| Crystal | Space group | Case | Method | Remark | Result |
|---|---|---|---|---|---|
| PbMgSeTe | R3m | - | revPBE0 | - | calculated direct band gap 2.112 eV |
| B3 MgSe | - | - | DFT (r2SCAN) | without LO-TO splitting | ω$_{max}$(Γ) 274 cm-1 |
| ZnSeF | C2 | +2.4% biaxial strain in the (001) plane | MACE-MPA-0+D3(BJ) (machine-learned potential) | without LO-TO splitting | ω$_{max}$(Γ) 430 cm-1 |
| orthorhombic Al$_2$AsInP$_2$ | Imm2 | - | DFT (PBEsol) | - | Hill shear modulus 38.56 GPa; E$_{Hill}$ 98.81 GPa; isotropic Poisson ratio (VRH) 0.281; H$_V$ (empirical estimate) 5.822 GPa; longitudinal acoustic velocity (polycrystalline average) 5.835 km/s |